{"compound": "alpha-Al2O3", "system": "La_Al–V_O center, net spin 1 μB at charge +1 and 0 μB at charge 0", "method": "HSE", "remark": "such barriers missed their lab check, and real ones can be far lower", "ΔEb for electron capture, q = +1 (classical, from potential energy curves along the configuration coordinate) [eV]": 0.82, "Marcus-theory energy barrier to electron capture, initial charge +1 [eV]": 0.71, "hole capture barrier Eb (classical, CCD, initial charge state q = 0) [eV]": 1.95, "activation barrier for capture of a hole at charge 0, Marcus model [eV]": 1.88}